When a complex of boron on the gallium site and hydrogen at an interstitial site in gallium nitride is calculated with HSE06, the pairing energy for (B_Ga-Hᵢ)¹⁺ formed from B_Ga⁰ + Hᵢ¹⁺ (positive if bound) is 1.47 eV.
When a complex of lanthanum on the hafnium site and copper at an interstitial site in baddeleyite-type hafnia is calculated with r2SCAN, the pairing energy for (La_Hf-Cuᵢ)²⁺ formed from La_Hf⁰ + Cuᵢ²⁺ (positive if bound) is 1.08 eV, the pairing energy for (La_Hf-Cuᵢ)¹⁺ formed from La_Hf¹⁻ + Cuᵢ²⁺ (positive if bound) is 0.61 eV, the pairing energy for (La_Hf-Cuᵢ)⁰ formed from La_Hf¹⁻ + Cuᵢ¹⁺ (positive if bound) is 0.41 eV and the pairing energy for (La_Hf-Cuᵢ)²⁻ formed from La_Hf¹⁻ + Cuᵢ¹⁻ (positive if bound) is 0.12 eV.
When a complex of gallium on the silicon site and magnesium on the silicon site in quartz (silica) (P3₂21, trigonal) is calculated with PBE0, the pairing energy for (Ga_Si-Mg_Si)²⁻ formed from Ga_Si¹⁻ + Mg_Si¹⁻ (positive if bound) is -0.18 eV.
We ran r2SCAN on a complex of scandium on the silicon site and titanium on the silicon site in 4H-silicon carbide (P6₃mc, hexagonal) and found that its pairing energy for (Sc_Si-Ti_Si)⁰ formed from Sc_Si⁰ + Ti_Si⁰ (positive if bound) is 0.06 eV and its pairing energy for (Sc_Si-Ti_Si)¹⁻ formed from Sc_Si¹⁻ + Ti_Si⁰ (positive if bound) is 0.11 eV.
When Al on Sc's site next to a vacancy of Sc in cubic Sc2O3 (Ia-3) is calculated with HSE06, the pairing energy for EF = Ev + Eg/2 (positive if bound) is -0.16 eV, the pairing energy for n-type limit, EF = Ec (positive if bound) is -0.27 eV and the pairing energy for neutral pair from neutral constituents (positive if bound) is 0.43 eV.
We ran PBE0 on N on O's site next to a vacancy of Al in alpha-Al2O3 (R-3c) (remark: N_O–v_Al can rearrange into a lower defect; the host may rearrange around v_Al(+1); v_Al can rearrange into a lower defect) and found that its pairing energy for (N_O-V_Al)⁴⁺ formed from N_O³⁺ + V_Al¹⁺ (positive if bound) is 5.84 eV.
We ran r2SCAN on a complex of nitrogen on the oxygen site and sulfur on the oxygen site in β-gallium(III) oxide (remark: N_O–S_O(+5) may not be converged; the host may rearrange around N_O–S_O(+5); S_O(+4) may not be converged; the host may rearrange around S_O(+4)) and found that its pairing energy for (N_O-S_O)⁵⁺ formed from N_O¹⁺ + S_O⁴⁺ (positive if bound) is 0.84 eV.
We ran HSE06 on a complex of chlorine on the oxygen site and hydrogen at an interstitial site in cuprite copper(I) oxide (remark: the host may rearrange around Cl_O(-1)) and found that its pairing energy for (Cl_O-Hᵢ)¹⁻ formed from Cl_O¹⁻ + Hᵢ⁰ (positive if bound) is 1.09 eV.
We ran HSE06 on a complex of tungsten on the hafnium site and yttrium on the zirconium site in ordered Hf₀.₅Zr₀.₅O₂ (Pc, monoclinic) (ordered arrangement of the alloy atoms) (remark: some electrons of W_Hf–Y_Zr(-5) may be the host's own; some electrons of W_Hf(-4) may be the host's own) and found that its pairing energy for (W_Hf-Y_Zr)⁵⁻ formed from W_Hf⁴⁻ + Y_Zr¹⁻ (positive if bound) is -0.35 eV.
When a complex of niobium on the tungsten site and oxygen on the sulfur site in 2H-tungsten disulfide is calculated with HSE06, the pairing energy for (Nb_W-O_S)¹⁻ formed from Nb_W¹⁻ + O_S⁰ (positive if bound) is 0.19 eV.
We ran HSE06 on a complex of boron on the aluminum site and a vacancy on the aluminum sublattice in aluminum nitride (remark: B_Al–v_Al can rearrange into a lower defect; v_Al can rearrange into a lower defect) and found that its pairing energy for EF = Ev + Eg/2 (positive if bound) is 0.45 eV, its pairing energy for n-type limit, EF = Ec (positive if bound) is 0.31 eV and its pairing energy for neutral pair from neutral constituents (positive if bound) is 0.51 eV.
When a complex of titanium on the silicon site and a vacancy on the nitrogen sublattice in beta-silicon nitride is calculated with PBE0, the pairing energy for (Ti_Si-V_N)³⁺ formed from Ti_Si⁰ + V_N³⁺ (positive if bound) is 0.52 eV, the pairing energy for (Ti_Si-V_N)¹⁺ formed from Ti_Si⁰ + V_N¹⁺ (positive if bound) is 1.00 eV, the pairing energy for (Ti_Si-V_N)⁰ formed from Ti_Si⁰ + V_N⁰ (positive if bound) is 1.98 eV, the pairing energy for (Ti_Si-V_N)¹⁻ formed from Ti_Si⁰ + V_N¹⁻ (positive if bound) is 2.16 eV, the pairing energy for (Ti_Si-V_N)²⁻ formed from Ti_Si¹⁻ + V_N¹⁻ (positive if bound) is 1.82 eV and the pairing energy for (Ti_Si-V_N)³⁻ formed from Ti_Si¹⁻ + V_N²⁻ (positive if bound) is 1.31 eV.
When Al on Zr's site next to C on O's site in monoclinic ZrO2 (P21/c) is calculated with HSE06 (remark: the host may rearrange around Al_Zr–C_O(+5); Al_Zr–C_O(+5) may not be converged; the host may rearrange around Al_Zr(+1); C_O(+6) may not be converged), the pairing energy for Fermi level at the host's own trapped hole's level (positive if bound) is 1.65 eV.
We ran r2SCAN on a complex of a substitutional zinc dopant and interstitial silicon in silicon (remark: Zn_Si–Si_i(0) has rearranged away from the named sites) and found that its pairing energy for (Zn_Si-Siᵢ)⁰ formed from Zn_Si²⁻ + Siᵢ²⁺ (positive if bound) is 3.45 eV.
We ran r2SCAN on Cu on Zn's site next to Sn on Zn's site in wurtzite ZnO (P63mc) and found that its pairing energy for (Cu_Zn-Sn_Zn)²⁺ formed from Cu_Zn⁰ + Sn_Zn²⁺ (positive if bound) is 0.24 eV and its pairing energy for (Cu_Zn-Sn_Zn)¹⁺ formed from Cu_Zn⁰ + Sn_Zn¹⁺ (positive if bound) is 0.76 eV.
We ran HSE06 on a complex of aluminum on the tin site and zinc on the tin site in rutile tin dioxide (remark: the host may rearrange around Al_Sn–Zn_Sn(0)) and found that its pairing energy for (Al_Sn-Zn_Sn)⁰ formed from Al_Sn⁰ + Zn_Sn⁰ (positive if bound) is 1.25 eV.
We ran HSE06 on Al on Zn's site next to Cl on Se's site in zinc-blende ZnSe (F-43m) (remark: the host may rearrange around Al_Zn–Cl_Se(0)) and found that its pairing energy for (Al_Zn-Cl_Se)⁰ formed from Al_Zn¹⁺ + Cl_Se¹⁺ + 2 e⁻ (positive if bound) is 0.19 eV.